When Cu2MgZnP4O14 (space group C2) is calculated with HSE (remark: doubtful: two programs disagree under PBEsol), the maximum site-projected spin moment is 0.807 μB and the alloy formation enthalpy from the C2/c parent compounds CuZnP2O7 and CuMgP2O7 is -1.175 meV per atom.
When tetragonal In2AlNAs2(100) surface (space group I-4m2, No. 119) (7.9 Å film) is calculated with MACE-MPA-0 (machine-learned potential), the surface energy γ is 0.48 J/m^2.
We ran GGA-PBEsol on monoclinic Rb2TcBr2I4 (space group C2/m, No. 12) and found that its volume is 34.8 Å^3/atom.
When cubic MgHfCuZn(110) surface (space group F-43m, No. 216) (6.7 Å film) is calculated with HSE, the workfunction is 4.32 eV.
When a neutral missing W atom (VW) in tetragonal WFeIr2 (space group P4/mmm, No. 123) (32-atom cell) is calculated with PBEsol+DMFT, the largest screened d-shell local moment in the paramagnetic phase is 1.011 μB and the largest instantaneous d-shell moment m_inst is 2.024 μB.
When BaLaBi (space group I4/mmm) is calculated with OFR2, the mean density of states in a window of roughly ±0.4 eV centred on E_F is 1.153 states/eV per atom.
We ran HSE on tetragonal PtNi5(110) surface (space group P4/mmm, No. 123) (5.5 Å film) (remark: doubtful: the run may have ended in a false, metastable or unconverged electronic or spin state) and found that its net magnetic moment μ is 0.85 μ_B/atom.
We ran r²SCAN on trigonal ordered Hf1.5Ti0.5BiP(11-20) surface (space group P3m1, No. 156) (5.6 Å film) (remark: doubtful) and found that its mean density of states in a window of roughly ±0.2 eV centred on E_F is 0.209 states/eV per atom.
We ran r2SCAN+D3(BJ) on S-site As (AsS) (next to 2 Hg and 2 Zn) in monoclinic MgHg3Zn2S6 (space group Cm, No. 8) (1 in 18) and found that its M_tot per cell is 0.999 μB and its maximum site-projected spin moment is 0.205 μB.
We ran GGA-PBEsol on orthorhombic MgSi2O5(001) surface (space group Cmcm, No. 63) (4.8 Å film) and found that its calculated E_g (direct) is 2.776 eV.
When Cu4C4N4Se3S (space group R3m) is calculated with r²SCAN, the hole effective mass m_h* harmonically averaged over directions is 0.570 m₀ and the alloy formation enthalpy from the R3m parent compounds CuCNS and CuCNSe is 0.996 meV per atom.
When a neutral P-on-Zr antisite defect (PZr) (site 3 of 3) in monoclinic Zr5P2Se4 (space group C2/m, No. 12) (33-atom cell) is calculated with MS-B86bl, the mean density of states in a window of roughly ±0.4 eV centred on E_F is 0.326 states/eV per atom.